First-principles data

optB88-vdW//rev-vdW-DF2 gives Si₂H₆/Si-covered δ-Ni₂Si(100) (b < a < c, Ni-terminated, 13.4 Si/nm²) (1.05 nm² cell) (remark: the same calculation in rev-vdW-DF2 missed its lab check on clean surfaces; it may split as it lands; it binds differently on the clean surface) a change in adsorption energy from the clean surface (positive if weaker) of 2.18 eV.

rev-vdW-DF2 gives adsorbed SiH₄ on Si-terminated Mo₃Si(110) carrying 8.9 pre-adsorbed Cl per nm² (1.35 nm² cell) (remark: this method missed its lab check on clean surfaces; it binds differently on the clean surface) a change in adsorption energy from the clean surface (positive if weaker) of 1.22 eV.

r2SCAN+rVV10//rev-vdW-DF2 predicts that Ru(Me-amd)2(CO)2 adsorbed on Ru(10-15) precovered with 5.9 NH per nm² (1.69 nm² cell, Me-amd: N,N'-dimethylacetamidinate) (remark: the same calculation in rev-vdW-DF2 missed its lab check on clean surfaces; the layer rearranges into a higher form than its reference, and a lower one may exist; an adsorbed state may be short-lived; the search may have missed a lower arrangement of the layer) has a change in adsorption energy from the clean surface (positive if weaker) of 2.83 eV.

RPBE//rev-vdW-DF2 gives CH₃CH₂O on Mo(110) with 2.9 preadsorbed (CH₃)₃CN per nm² (1.75 nm² cell) (remark: the same calculation in rev-vdW-DF2 missed its lab check on clean surfaces; the clean surface's cell may differ in width) a change in adsorption energy from the clean surface (positive if weaker) of 1.04 eV.